Simulation summary

a free-standing (001) film of 6 cation layers cut from monoclinic (P21/c) HfO2, 2×1 cell, bare / r2SCAN+rVV10 (remark: not checked against measurements) / tensile surface stress along the 10.17 Å in-plane lattice vector (compression negative) 3.13 N/m / surface stress τ transverse to the 10.17 Å unit-cell edge (τ > 0 tensile) 4.40 N/m / absolute in-plane shear surface stress parallel to the 10.17 Å cell edge 5.72 N/m